Simulation summary

With r2SCAN, we obtain for Al$_{3}$O$_{3}$(PO$_{4}$) (No. 160) a density of 3.34 g/cm³, an energy above competing phases of 18 meV/atom and a cohesive energy of 6.14 eV/atom.